First-principles data

At the r2SCAN level, NiPd2 in R-3m shows a magnetic moment per atom of 0.00 Bohr magnetons per atom. At the r²SCAN+rVV10 level, Ag2SnTe3 in C2/m, monoclinic shows a magnetic moment per atom of 0.00 Bohr magnetons per atom. At the r2SCAN level, YbLu2F8 in Cm, monoclinic shows a magnetic moment per atom of 0.00 Bohr magnetons per atom. According to HSE06, Lu(CN2)F in Pmmm has a computed energy band gap of 4.66 eV. According to r²SCAN+rVV10, HoInS3 in R32, rhombohedral (remark: 4f levels left out) has a computed energy band gap of 1.76 eV. According to r2SCAN, vacancy-ordered double perovskite rubidium hafnium chloride has a formation energy of -2.29 eV per atom. According to r²SCAN+U, Li2FeO4 in I-42d, tetragonal has a formation energy of -1.37 eV per atom. At the PBE level, Sm2CrN3 in Immm, orthorhombic shows a formation energy of -1.11 eV per atom. At the HSE06 level, Be2PtS3 in P-4m2, tetragonal shows a computed smallest valence-to-conduction band separation at the same k-point of 2.42 eV. According to the learned potential PET-MAD, at its own relaxed structure and not DFT's, ZrPd3Cd2 in P-3m1 has a MLFF-relaxed volume of 17.49 Å^3/atom, a MLIP formation energy of the MLIP-relaxed structure of -0.555 eV per atom and a distance to the convex hull for the structure optimised solely with a machine-learnt potential of 24 meV atom⁻¹. According to r2SCAN, LuHO (lutetium oxyhydride) in P4/nmm, tetragonal has a magnetic moment per atom of 0.00 Bohr magnetons per atom. According to r2SCAN, PaTc2Sn in Fm-3m has a magnetic moment per atom of 0.00 Bohr magnetons per atom.